HSE06+D3(BJ) predicts that TaWS2Te2 (space group P3m1, #156) (ε_biax = -3.6% in the (0001) plane, all other strains zero) (remark: doubtful: the average over energy may be far from the value at the Fermi level itself, and can even change the other way) has an electronic density of states near the Fermi level (within about 0.4 eV) of 0.405 states/eV per atom.
DFT (PBEsol) predicts that ordered Ta0.5Nb0.5B2 (space group Immm, #71) has a volume per atom of 9.1 Å3/atom.
DFT (r2SCAN) gives CaCr2O5 (space group P21/m) (on the lattice of SrCr2O5) a magnetization M of 0.00 μB/atom.
r2SCAN+D3(BJ) predicts that ordered In0.625Ga0.375Te0.5Se0.5 (space group P3m1, #156) (-1% biaxial strain parallel to (0001)) has an E(ε) − E(0) of 1.655 meV atom⁻¹ and a mean in-plane stress σ∥ (positive = tensile) of -0.836 GPa.
DSH gives C7H8N4O (space group P21) a calculated bandgap energy of 6.30 eV.
PBEsol+DMFT gives Pt2Pd8MgInGe2 (space group I4/mmm, #139) (ε_biax = +3.6% in the (001) plane, all other strains zero) a largest lasting magnetic moment of any d shell in the paramagnetic regime of 0.022 μB, a maximum equal-time d-shell moment of 0.687 μB and a quasiparticle mass enhancement of 1.020.
hybrid DFT (HSE06) predicts that NbCu3Al (space group Cmcm, #63) has a calculated bandgap energy of 0.00 eV.
PET-OMat-S (machine-learned potential) gives Au8Mg3 (space group C2/m, #12) a lowest zone-center optical phonon frequency (negative if imaginary) of 40.35 cm^-1.